Simulation summary

* monoclinic SrPbZr3O8 (space group Cm, No. 8): vdW-DF3-opt1 enthalpy of mixing ΔH_mix from the C2/m end members Sr2Zr3O8 and Pb2Zr3O8 -0.836 meV atom⁻¹